Task: estimate the r2SCAN+rVV10 result for Sn adatom on free-standing 1H-MoS2 monolayer with a MoS_3 vacancy cut from the upper face, one Mo removed with three of its S neighbours (adsorption from the upper side, relaxed).
Answer: minimum Sn–S distance 2.87 Å